LAK on r2SCAN geometries gives a Ga atom (bonded to 4 O; 3.96 Å from the defect) at interstitial H (charge +1; as a hydroxyl; nearest metals Ga at 2.4 Å, In at 2.6 Å, In at 2.7 Å, In at 3.0 Å and Ga at 3.1 Å) in amorphous InGaO_x (In/Ga = 1/2) (remark: such values missed their lab check; a learned potential made the glass) a quadrupole coupling C_Q of ⁷¹Ga of 10.8 MHz.

LAK on r2SCAN geometries predicts that a Ga atom (bonded to 4 O at 1.82 to 1.97 Å) in non-crystalline In–Ga–Zn oxide with [In]:[Ga]:[Zn] = 2:3:1 (defect-free, quenched sample 6) (remark: such values missed their lab check; a learned potential made the glass) has a quadrupole coupling C_Q of ⁷¹Ga of 26.5 MHz.

LAK on r2SCAN geometries gives a Ga atom (bonded to 4 O; 2.92 Å from the defect) at interstitial H (charge +1; as a hydroxyl; nearest metals Zn at 2.3 Å, In at 2.4 Å, Ga at 2.6 Å, In at 2.6 Å and Ga at 2.8 Å) in non-crystalline In–Ga–Zn oxide with [In]:[Ga]:[Zn] = 1:2:1 (remark: such values missed their lab check; a learned potential made the glass) a quadrupole coupling C_Q of ⁷¹Ga of 14.3 MHz.

LAK on r2SCAN geometries predicts that a Ga atom (bonded to 4 O; 2.60 Å from the defect) at interstitial H (charge -1; as a hydroxyl; nearest metals Ga at 2.4 Å, Ga at 2.6 Å, Ga at 2.6 Å, In at 2.7 Å and In at 3.4 Å) in amorphous InGaO_x (In/Ga = 1/1) (remark: such values missed their lab check; a learned potential made the glass; metals trap two of the electrons, and in HSE06 such forms are almost never as stable as charge +1) has a quadrupole coupling C_Q of ⁷¹Ga of 20.9 MHz.

HSE06 on r2SCAN geometries gives a Ga atom (bonded to 4 O; 2.94 Å from the defect) at interstitial H (charge -1; as H on metal; nearest metals Ga at 1.5 Å, Zn at 2.1 Å, Ga at 2.5 Å, Ga at 2.8 Å and Ga at 2.9 Å) in amorphous GaZnO_x (Ga/Zn = 5/1) (remark: such values missed their lab check; a learned potential made the glass; usually not the lowest form at this charge) a quadrupole coupling C_Q of ⁷¹Ga of -15.7 MHz.

r2SCAN with semicore states gives a Ga atom (bonded to 4 O at 1.85 to 1.88 Å) (the higher in coupling of 2 such) in amorphous InGaO_x (In/Ga = 1/5) (defect-free, quenched sample 5) (remark: such values missed their lab check; a learned potential made the glass) a quadrupole coupling C_Q of ⁷¹Ga of 13.9 MHz.

r2SCAN predicts that a Ga atom (bonded to 5 O; 2.40 Å from the defect) at interstitial H (charge +1; as a hydroxyl; nearest metals Ga at 2.4 Å, Zn at 2.5 Å, Zn at 2.6 Å, Zn at 2.8 Å and Ga at 2.9 Å) in amorphous Ga-Zn oxide (Ga:Zn = 1:2) (remark: such values missed their lab check; a learned potential made the glass; includes a lasting rearrangement of the glass) has a quadrupole coupling C_Q of ⁷¹Ga of -12.8 MHz and a field-gradient asymmetry η of 0.29.

LAK on r2SCAN geometries predicts that a Ga atom (bonded to 6 O at 1.90 to 2.17 Å) in non-crystalline In–Ga–Zn oxide with [In]:[Ga]:[Zn] = 3:1:1 (defect-free, quenched sample 5) (remark: such values missed their lab check; a learned potential made the glass) has a quadrupole coupling C_Q of ⁷¹Ga of 7.4 MHz.

HSE06 on r2SCAN geometries predicts that a Ga atom (bonded to 4 O; 2.75 Å from the defect) at interstitial H (charge -1; as H on metal; nearest metals Zn at 1.6 Å, Ga at 1.8 Å, Ga at 2.4 Å, Ga at 2.8 Å and Ga at 2.9 Å) in non-crystalline In–Ga–Zn oxide with [In]:[Ga]:[Zn] = 1:4:1 (remark: such values missed their lab check; a learned potential made the glass; usually not the lowest form at this charge; includes a lasting rearrangement of the glass) has a quadrupole coupling C_Q of ⁷¹Ga of 23.4 MHz.

HSE06 on r2SCAN geometries predicts that a Ga atom (bonded to 4 O; 3.93 Å from the defect) at an O vacancy holding one H (charge -1; as H on metal; the missing O was bonded to 2 Ga and 1 Zn; nearest metals Ga at 1.5 Å, Ga at 1.6 Å, Zn at 2.0 Å, Ga at 3.5 Å and Zn at 3.5 Å) in non-crystalline In–Ga–Zn oxide with [In]:[Ga]:[Zn] = 1:3:2 (remark: such values missed their lab check; a learned potential made the glass; metals trap two of the electrons, and in HSE06 such forms are almost never as stable as charge +1) has a quadrupole coupling C_Q of ⁷¹Ga of 21.9 MHz.

HSE06 on r2SCAN geometries predicts that a Ga atom (bonded to 4 O; 2.96 Å from the defect) at an O vacancy holding one H (charge -1; as H on metal; the missing O was bonded to 2 Ga and 1 Zn; nearest metals Ga at 1.4 Å, Zn at 1.8 Å, Ga at 2.2 Å, Ga at 3.1 Å and Ga at 3.2 Å) in amorphous Ga-Zn oxide (Ga:Zn = 2:1) (remark: such values missed their lab check; a learned potential made the glass; metals trap two of the electrons) has a quadrupole coupling C_Q of ⁷¹Ga of 24.4 MHz.

LAK on r2SCAN geometries predicts that a Ga atom (bonded to 4 O at 1.82 to 1.85 Å) in amorphous GaZnO_x (Ga/Zn = 1/1) (defect-free, quenched sample 8) (remark: such values missed their lab check; a learned potential made the glass; the sign means little, as η is near 1) has a quadrupole coupling C_Q of ⁷¹Ga of -12.2 MHz.

HSE06 on r2SCAN geometries gives a Ga atom (bonded to 4 O; 2.55 Å from the defect) at interstitial H (charge +1; as a hydroxyl; nearest metals Zn at 2.4 Å, Ga at 2.5 Å, In at 2.7 Å, In at 2.7 Å and In at 3.0 Å) in non-crystalline In–Ga–Zn oxide with [In]:[Ga]:[Zn] = 5:1:6 (remark: such values missed their lab check; a learned potential made the glass; includes a lasting rearrangement of the glass) a quadrupole coupling C_Q of ⁷¹Ga of 15.3 MHz.

HSE06 on r2SCAN geometries gives a Ga atom (bonded to 5 O; 3.40 Å from the defect) at interstitial H (charge -1; as H on metal; nearest metals Zn at 1.7 Å, Ga at 2.0 Å, Zn at 2.0 Å, Ga at 3.1 Å and Zn at 3.2 Å) in amorphous In-Ga-Zn oxide (In:Ga:Zn = 2:1:2) (remark: such values missed their lab check; a learned potential made the glass; usually not the lowest form at this charge) a quadrupole coupling C_Q of ⁷¹Ga of -19.5 MHz.

HSE06 on r2SCAN geometries predicts that a Ga atom (bonded to 5 O; 3.53 Å from the defect) at an O vacancy holding two H (charge 0; as two H on metals; the missing O was bonded to 2 In and 2 Ga; nearest metals Ga at 1.6 Å, Ga at 1.9 Å, In at 2.9 Å, In at 3.4 Å and In at 3.5 Å) in non-crystalline In–Ga–Zn oxide with [In]:[Ga]:[Zn] = 3:2:1 (remark: such values missed their lab check; a learned potential made the glass; includes a lasting rearrangement of the glass) has a quadrupole coupling C_Q of ⁷¹Ga of 9.2 MHz.

r2SCAN predicts that a Ga atom (bonded to 6 O; 3.80 Å from the defect) at an O vacancy with one H 2.4 Å away (charge -1; as H on metal; the missing O was bonded to 1 In, 1 Ga and 2 Zn; the metals nearest to the vacant site are Zn at 1.5 Å, Zn at 1.6 Å, In at 2.0 Å, Ga at 3.0 Å and Ga at 3.6 Å) in amorphous In-Ga-Zn oxide (In:Ga:Zn = 1:1:2) (remark: such values missed their lab check; a learned potential made the glass; it may ionize in a larger cell; metals trap two of the electrons, and in HSE06 such forms are almost never as stable as charge +1; includes a lasting rearrangement of the glass) has a quadrupole coupling C_Q of ⁷¹Ga of 14.6 MHz and a field-gradient asymmetry η of 0.42.

r2SCAN gives a Ga atom (bonded to 4 O; 3.51 Å from the defect) at an O vacancy (charge +2; the missing O was bonded to 2 In and 2 Zn; nearest metals In at 2.3 Å, In at 2.6 Å, Zn at 2.7 Å, Zn at 3.0 Å and Zn at 3.1 Å) in non-crystalline In–Ga–Zn oxide with [In]:[Ga]:[Zn] = 2:1:3 (remark: such values missed their lab check; a learned potential made the glass) a quadrupole coupling C_Q of ⁷¹Ga of -7.0 MHz and a field-gradient asymmetry η of 0.69.

r2SCAN gives a Ga atom (bonded to 4 O; 3.41 Å from the defect) at an O vacancy holding one H (charge +1; as H on metal; the missing O was bonded to 3 In and 1 Ga; nearest metals Ga at 1.8 Å, In at 2.2 Å, In at 2.3 Å, In at 2.8 Å and Ga at 3.4 Å) in amorphous InGaO_x (In/Ga = 3/1) (remark: such values missed their lab check; a learned potential made the glass) a quadrupole coupling C_Q of ⁷¹Ga of -12.4 MHz and a field-gradient asymmetry η of 0.65.

LAK on r2SCAN geometries gives a Ga atom (bonded to 3 O and 1 H; to 4 O without the defect; 1.69 Å from the defect) at an O vacancy holding one H (charge +1; as H on metal; the missing O was bonded to 2 Ga and 1 Zn; nearest metals Ga at 1.8 Å, Ga at 1.8 Å, Zn at 2.6 Å, Zn at 3.2 Å and Ga at 3.4 Å) in non-crystalline In–Ga–Zn oxide with [In]:[Ga]:[Zn] = 1:3:6 (remark: such values missed their lab check; a learned potential made the glass) a quadrupole coupling C_Q of ⁷¹Ga of 18.0 MHz.

HSE06 on r2SCAN geometries predicts that a Ga atom (bonded to 5 O; 3.90 Å from the defect) at an O vacancy with one H 2.6 Å away (charge -1; as H on metal; the missing O was bonded to 4 Ga; the metals nearest to the vacant site are Ga at 1.5 Å, Ga at 1.8 Å, Ga at 2.3 Å, Ga at 2.3 Å and Ga at 3.3 Å) in Ga$_2$O$_3$ in the amorphous state (remark: such values missed their lab check; a learned potential made the glass; metals trap two of the electrons) has a quadrupole coupling C_Q of ⁷¹Ga of 18.2 MHz.

LAK on r2SCAN geometries gives a Ga atom (bonded to 4 O; to 5 O without the defect; 2.29 Å from the defect) at an O vacancy (charge +2; the missing O was bonded to 2 In and 2 Ga; nearest metals In at 2.2 Å, Ga at 2.3 Å, Ga at 2.4 Å, In at 2.7 Å and Ga at 3.3 Å) in InGaZnO$_4$ in the amorphous state (remark: such values missed their lab check; a learned potential made the glass) a quadrupole coupling C_Q of ⁷¹Ga of 11.2 MHz.

HSE06 on r2SCAN geometries predicts that a Ga atom (bonded to 4 O; 3.93 Å from the defect) at an O vacancy holding one H (charge -1; as H on metal; the missing O was bonded to 3 In and 1 Zn; nearest metals In at 1.9 Å, Zn at 2.2 Å, In at 2.3 Å, In at 2.5 Å and Ga at 3.2 Å) in non-crystalline In–Ga–Zn oxide with [In]:[Ga]:[Zn] = 4:1:1 (remark: such values missed their lab check; a learned potential made the glass; it may ionize in a larger cell; metals trap two of the electrons, and in HSE06 such forms are almost never as stable as charge +1) has a quadrupole coupling C_Q of ⁷¹Ga of 22.8 MHz.

HSE06 on r2SCAN geometries gives a Ga atom (bonded to 5 O; 2.91 Å from the defect) at interstitial H (charge -1; as H on metal; nearest metals Ga at 1.8 Å, In at 1.9 Å, Ga at 2.5 Å, Ga at 2.9 Å and Ga at 3.1 Å) in amorphous In-Ga oxide (In:Ga = 2:1) (remark: such values missed their lab check; a learned potential made the glass; usually not the lowest form at this charge) a quadrupole coupling C_Q of ⁷¹Ga of -12.6 MHz.